At the DFT (r2SCAN) level, an O atom (bonded to 2 In and 2 Ga; to 2 In and 1 Ga without the defect; 3.45 Å from the defect) at an O vacancy (charge +2; the missing O was bonded to 2 Ga and 1 Zn; nearest metals Ga at 1.9 Å, Ga at 2.0 Å, Zn at 2.7 Å, Zn at 2.8 Å and Zn at 3.2 Å) in amorphous InGaZnO4 (cooled at 3 K/ps) (remark: such values missed their lab check; a learned potential made the glass) shows a C_Q(¹⁷O) of -2.32 MHz and an EFG asymmetry parameter η of 0.70.
At the r2SCAN ΔSCF on r2SCAN+rVV10 geometries level, a surface O atom (bonded to H and Si, and to Hf of the adsorbate; 3.3 Å below the adsorbate-free surface's top heavy atom) beside intact adsorbed HfF4 on α-cristobalite SiO2(101) with 2.4 OSiMe3 and 2.4 OH per nm² (coverage 0.61 per nm²) (remark: its lab check passed, but had no case like this; one of several forms of this termination) shows a binding energy Eb of the oxygen 1s level with respect to the vacuum level of the surface without adsorbates (calibrated to one measured line) of 539.08 eV, an O 1s binding energy shift relative to the substrate peak of 1.81 eV, an initial-state contribution to the O 1s core-level shift relative to the substrate peak of 1.51 eV and a final-state contribution to the O 1s core-level shift relative to the substrate peak of 0.30 eV.